## clean (0001) surface of ruthenium, reaction Ru(tmm)(CO)3 → C7H5O3Ru* + H* (by C-H scission; Ru(tmm)(CO)3 = tricarbonyl(trimethylenemethane)ruthenium) at a full inhibitor layer of methanethiol (bound by MeSH → CH3S* + ½ H2; 6.3 per nm²), 1.57 nm² cell
rev-vdW-DF2//r2SCAN+rVV10 results
remark: not checked against measurements; the inhibitors move aside, over an unknown barrier
reaction energy (from the separated reactants to the adsorbed products): 1.12 eV

## a-SiO2 (4.1 OH/nm²), reaction Ru(C6H6)(chd) → Ru(C6H6)* + chd (Ru(C6H6)(chd) = (benzene)(1,3-cyclohexadiene)ruthenium) at a full inhibitor layer of acetic acid (bound by AcOH + OH* → C2H3O2* + H2O; 3.4 per nm²), 1.45 nm² cell
optB88-vdW//r2SCAN+rVV10 results
remark: not checked against measurements; one patch of a glass that a learned potential made; the separated products may be too high; the slab has a lower form
reaction energy (from the separated reactants to the separated products): 2.46 eV

## the reaction Mo(acac)2* → Mo(CH3C(O)CC(CH3)O)(acac)* + H* on Mo(110), acac: acetylacetonate
RPBE//rev-vdW-DF2 results
remark: this method puts whole depositions too far uphill
reaction energy (each species adsorbed separately): -0.77 eV

## surface step Rh(CH2CHCH2)(CO)2* + H* → Rh(CO)2* + CH3CHCH2* on the (211) face of rhodium
optB88-vdW//rev-vdW-DF2 results
remark: this method puts whole depositions too far uphill
reaction energy (each species adsorbed separately): 0.02 eV

## bare W(110), reaction [S]* + Si2Cl6 → Cl* + [S]Si(SiCl3)Cl2* at a full inhibitor layer of butanethiol (bound by BuSH → C4H9* + S* + ½ H2; 2.7 per nm²), 1.48 nm² cell
optB88-vdW//r2SCAN+rVV10 results
remark: not checked against measurements; the separated products may be too high
reaction energy (from the separated reactants to the separated products): 3.40 eV

## a-Al2O3 (7.2 OH/nm²), reaction O-H* + Ru(PhEt)(Et-chd) → O-Ru(PhEt)(Et-chd·H)* (Ru(PhEt)(Et-chd) = (1-ethyl-1,4-cyclohexadiene)(ethylbenzene)ruthenium), 1.11 nm² cell
rev-vdW-DF2//r2SCAN+rVV10 results
remark: not checked against measurements; one patch of a glass that a learned potential made; the slab has a lower form
reaction energy (from the separated reactants to the adsorbed products): -0.18 eV

## otherwise H-covered Si(110), reaction SiH2(g) → SiH2* (addition to dangling bonds; the Si atom bridges the two sites) at two bonded surface atoms (bare Si and bare Si), 1.25 nm² cell
rev-vdW-DF2//r2SCAN+rVV10 results
remark: not checked against measurements; a structure isn't fully relaxed
reaction energy (from the separated reactants to the product): -3.10 eV

## clean TiN(100), reaction Mo(MeCp)(CO)2(NO) → Mo(MeCp)(CO)2* + NO* (Mo(MeCp)(CO)2(NO) = dicarbonyl(methylcyclopentadienyl)(nitrosyl)molybdenum), 1.16 nm² cell
r2SCAN+rVV10 results
remark: not checked against measurements
reaction energy (from the separated reactants to the adsorbed products, with the surface annealed): -1.98 eV